Simulation summary

formula  symmetry  method  interband part of Im ε(ω) at a photon energy of 3 eV  interband part of Im ε(ω) at a photon energy of 5 eV
LiTiTe₂  P3̄m1  r²SCAN  8.3  6.1
Cr₃Ga  Pm3̄n  r²SCAN  18  11